Calculated properties

Y2AlInO6 in P21/c was studied in MACE-MPA-0+D3(BJ) (machine-learned potential), where its bulk elastic modulus equals 180 GPa.